Computed values

Task: estimate the PBEsol result for the (100) face of Ag2 Pd1 [C2/m] (6.9 Å thick layer).
Answer: surface energy 1.21 J/m2

Task: estimate the PBEsol result for the (010) surface of ZrHfSi2 [P21/m] (5.6 Å film).
Answer: density of states within about 0.2 eV of the Fermi level 0.411 states/eV per atom